First-principles data

GGA-PBEsol run on Mo3Si4 (No. 139) finished: ΔE_f = -0.53 eV per atom
r²SCAN run on MoO2F2 (No. 161) finished: calculated E_g (direct) = 3.73 eV
HSE06+D3 run on AuAlTe2 (No. 122) finished: V/N = 28.6 Å3/atom
HSE06+D3 run on Sb2OSeS (No. 2) finished: V/N = 21.6 Å3/atom
r²SCAN run on HoNb3O6 (No. 182) finished: ΔE_f = -3.01 eV per atom
r²SCAN run on MgSi2O5 (No. 67) finished: ΔE_f = -3.01 eV per atom
HSE06 run on SbAsS3 (No. 36) finished: calculated E_g (direct) = 1.24 eV
r²SCAN run on wurtzite AgBr finished: calculated E_g (direct) = 1.56 eV [experiment: AgBr (phase not stated): smallest direct gap = 4.44 eV (4.2 K, exciton peak plus binding energy, optical absorption)]